First-principles data

Task: estimate the MACE-MPA-0 (machine-learned potential) result for the neutral point defect O_{i} in high-temperature tetragonal niobium oxide phosphate (28 atoms per supercell, pure elements as reference) (remark: doubtful).
Answer: formation energy 1.37 eV

Task: estimate the r2SCAN result for the (110) surface of BaPbSO6 (F-43m) (8.8 Å film) (remark: doubtful: it includes the strain energy of another functional's geometry).
Answer: surface energy 0.55 J/m²

Q: What does optB88-vdW give for the point defect Fe_{W} in TaWSe3Te (P3m1, no. 156) (on 1 of 4 sublattice sites) (remark: doubtful: it includes the strain energy of another functional's geometry)?
A: The substitution energy is 1.26 eV.

Q: What does PBE+D3(BJ) give for defect stannite zinc thiogallate (101) (4.6 Å slab)?
A: The electron affinity is 3.98 eV.

Task: estimate the PBE result for a neutral C vacancy (site 1 of 2) in 4H-SiC (P63mc) (32-atom cell, C-rich).
Answer: formation energy 4.16 eV

Q: What does MS2 give for NbAlMg2O6 (R3, no. 146) (remark: doubtful: it includes the strain energy of another functional's geometry)?
A: The formation energy is -2.85 eV per atom.

Q: What does PBE+D3(BJ) give for ZnHgCdTe3 (P3m1, no. 156)?
A: The hole mass (harmonic mean over directions) is 0.083 m_e.

Task: estimate the LDA result for the (100) surface of GaSb (I-4m2) (8.2 Å film) (remark: doubtful: it includes the strain energy of another functional's geometry).
Answer: surface energy 0.57 J/m²

Q: What does PBE give for rhombohedral antimony (11-20) (R-3m, no. 166) (19.5 Å slab) (remark: doubtful)?
A: The density of states within about 0.2 eV of the Fermi level is 0.202 states/eV per atom.

Task: estimate the SevenNet-0+D3(BJ) (machine-learned potential) result for the neutral point defect Vac_{Cd} in CdCaSi2O6 (C2/c, no. 15) (40 atoms per supercell, pure elements as reference).
Answer: formation energy 4.92 eV

Task: estimate the PBE+D3(BJ) result for BiSbSe2Te (P2/m, no. 10).
Answer: hole mass (harmonic mean over directions) 0.126 m_e

Q: What does PBE give for L12 Cu3Au (111) (Pm-3m, no. 221) (6.4 Å slab)?
A: The computed band gap is 0.00 eV.
Measurements on bulk Cu3Au (Pm-3m) find a band gap of 0 eV (a metal, no gap).

Task: estimate the LDA result for the neutral point defect F_{i} in ZrHfGe2O8 (C2, no. 5) (24 atoms per supercell, pure elements as reference) (remark: doubtful: it includes the strain energy of another functional's geometry).
Answer: formation energy 0.72 eV

Task: estimate the PBE result for FeHfSi (010) (Pnma, no. 62) (5.9 Å slab) (remark: doubtful).
Answer: density of states within about 0.2 eV of the Fermi level 0.983 states/eV per atom

Q: What does PBE give for a neutral O interstitial in In4NPAs2 (P1) (32-atom cell, from the pure elements)?
A: The formation energy is -1.56 eV.

Task: estimate the PBEsol result for the neutral point defect Si_{Ge} in Si3GeSn2 (P3m1, no. 156) (24 atoms per supercell, pure elements as reference) (remark: doubtful: it includes the strain energy of another functional's geometry).
Answer: formation energy 0.11 eV

Q: What does PBE+D3(BJ) give for a 2D form of ordered W0.75Mo0.25S2 (Cm, no. 8) (2L) (remark: doubtful)?
A: The ionization potential is 5.22 eV.

Q: What does PBE+D3(BJ) give for a sheet of Pt2Se3Te (P3m1) (3 layers)?
A: The cleavage energy is 0.81 J/m².

Task: estimate the r²SCAN+SOC result for ordered Ge0.75Sn0.25 (11-20) (P3m1, no. 156) (8.3-Å-thick slab passivated with hydrogen).
Answer: ionization potential 4.70 eV

Task: estimate the PBE+D3(BJ) result for Hg6Au2S3O (Pmm2, no. 25).
Answer: volume 22.7 Å³ per atom

Task: estimate the LDA result for the (11-20) surface of CaZrO3 (P3m1) (3.5 Å film).
Answer: mean distance to the nearest neighbour 2.021 Å, distance between the film's outermost nuclei 2.587 Å and shortest distance between two atoms 1.976 Å

Task: estimate the PBE result for CuPt-ordered Ga0.5Al0.5As (11-20) (R3m, no. 160) (10.2 Å slab).
Answer: electron affinity 4.30 eV

Task: estimate the r2SCAN result for the neutral point defect Ge_{Si} (site 1 of 2) in ordered Ge0.25Si0.75O2 (C2, no. 5) (simulation box of 24 atoms) (remark: doubtful: the cell isn't fully relaxed).
Answer: computed widest gap near the Fermi level 5.268 eV and computed gap between filled and empty levels 5.268 eV

Q: What does PBE+D3(BJ) give for Bi2AgS3Br (010) (P2_1/m, no. 11) (8.0 Å slab) (remark: doubtful: it includes the strain energy of another functional's geometry)?
A: The surface energy is 0.63 J/m².